DFT results

Task: estimate the HSE06 hybrid DFT result for rhombohedral Al3GaP3Sb (R3m).
Answer: C13 40.41 GPa, C33 157.1 GPa, C44 41.28 GPa, ν_VRH 0.255, empirical Vickers hardness estimate 6.960 GPa and vL (polycrystal) 6.445 km/s

Task: estimate the DFT-LDA result for CdHgTe2 (P4/mmm).
Answer: C13 33.24 GPa, C33 135.2 GPa, C44 16.34 GPa, ν_VRH 0.325, vL (polycrystal) 3.395 km/s and transverse wave speed cT in a polycrystalline solid 1.728 km/s